Computed values

compound	space group	system	method	remark	electron affinity [eV]	experimental value
zinc-blende GaP	F-43m	(110) surface, 11.7 Å film	GGA-PBEsol	-	4.24	electron affinity = 3.45 eV (single crystal, (110) face, cleaved surface, approximate preliminary value, photoemission)
trigonal HfSSe	P3m1, #156	free-standing 2D crystal, 3 layers thick	DFT-LDA	doubtful	5.36	-
(010)-oriented orthorhombic Ta2O5 surface	Cmmm, #65	slab thickness = 13.0 Å	PBE0@PBE	-	3.70	Ta2O5 (phase not stated): electron affinity = 3.3 eV
monoclinic ordered W0.5Mo0.5S2	C2/m, #12	free-standing 2D crystal, 1 layer thick	vdW-DF-cx	-	4.17	-
vacancy-ordered double perovskite Cs2TeCl6	Fm-3m	(111) surface, 18.7 Å film	GGA-PBEsol	-	3.38	-
(100)-oriented orthorhombic CdBa2As2 surface	Cmc21, #36	slab thickness = 6.8 Å	HSE06@PBE	-	2.56	-
TiO2	-	(100)-oriented film, approximately 9 Å thick, with S on the outermost O sites	GGA-PBE	-	6.06	-
wurtzite CdTe	P63mc	(11-20) surface, 11.6 Å film	GGA-PBE	-	3.97	CdTe (zinc blende, F-43m): electron affinity = 4.3 eV